At the DFT-r2SCAN level, Al3NiPt (P3m1) (at 16 GPa) shows a D(E) averaged from about 0.2 eV below to about 0.2 eV above E_F of 0.179 states/eV per atom. According to DFT-PBE, ordered Zr0.25Ti0.75O2 (C222) (remark: doubtful) has an orientationally averaged effective hole mass (harmonic average) of 2.599 m0.